Calculated properties

Compound  Space group  measured  Theory  Remark  Formation energy from the elements [eV/atom]
monoclinic CoSb2  P21/c  formation enthalpy -54 kJ/mol (298 K)  PBE  -  -0.2
NiIrRu$_2$Si$_8$  #10  -  r2SCAN  -  -0.4
TiSnS$_4$  #164  -  PBE+D3(BJ)  -  -0.9
Al$_2$FeLa$_3$O$_9$  #123  -  PBEsol  -  -3.1
In$_2$SbF  #187  -  rev-vdW-DF2  -  -0.7
Pb2HfSnO6  P4/mmm  -  revPBE  doubtful: it includes the strain energy of another functional's geometry  -1.7
AlNi$_4$Si  #187  -  SevenNet-0 (machine-learned potential)  -  -0.5
GaNiV$_2$N  #123  -  PET-OMat-S (machine-learned potential)  -  -0.5